DFT results

compound	space group	method	formation energy [eV/atom]
In$_2$GaAl$_3$P$_6$	Cm, monoclinic	PET-OMat-S (machine-learned potential)	-0.45